DFT results

dititanium nitride (Ti$_2$N) (space group P4/mmm, #123)
functional: r²SCAN
net magnetization: 0.0 μ_B/atom

Ni$_4$CuZn$_3$ (space group I4/mmm, #139)
functional: r²SCAN
K$_0$: 177 GPa

Fe$_{14}$AlSi (space group P4/mmm, #123)
functional: r²SCAN
E$_{form}$ of the lowest-energy stoichiometric antisite pair: -0.06 eV

(301)-oriented Ag$_8$In surface (space group I4/mmm, #139)
functional: r²SCAN
H$_2$O adsorption energy using the regularized-restored SCAN (r²SCAN) functional: -0.25 eV
NH$_3$ adsorption energy using the regularized-restored SCAN (r²SCAN) functional: -0.45 eV
H$_2$O adsorption energy minus NH$_3$ adsorption energy with the r2SCAN meta-GGA functional: 0.196 eV

lead-tin yellow type I (Pb$_2$SnO$_4$) (space group P4$_2$/mbc, #135)
functional: r2SCAN+rVV10
density: 8.20 g/cm^3
E$_{compound}$ − E$_{competing}$ phases: -19 meV atom⁻¹
atomization energy per atom: 4.55 eV/atom

(001)-oriented anti-Ruddlesden–Popper Ca$_4$Bi$_2$O surface
functional: r2SCAN+rVV10
E$_{vac}$ − E$_{CBM}$ (semilocal DFT): 2.76 eV
depth of the valence band maximum below the vacuum level in semilocal DFT: 3.91 eV

beryllium diphosphide (BeP$_2$) (space group C2/c, #15)
functional: HSE06
net magnetization: 0.0 μ_B/atom

ScTi5N6 (space group C2/m), (10-1) surface
functional: r2SCAN+rVV10
electron work function: 2.6 eV

K4Nb2O7 (space group C2/m), (20-1) surface
functional: r²SCAN
specific surface energy: 0.3 J m-2

ScWO$_4$ (space group P2/c, #13)
functional: r2SCAN+U+rVV10
atomic volume: 11 Å3/atom

(110)-oriented Mo$_3$Al$_2$C surface (space group P4$_1$32, #213)
functional: RPBE
N adsorption energy (RPBE): -0.96 eV

BaAs$_2$O$_6$ (space group C2/c, #15)
functional: r²SCAN
density: 4.96 g/cm^3
E$_{compound}$ − E$_{competing}$ phases: 10 meV atom⁻¹
atomization energy per atom: 4.66 eV/atom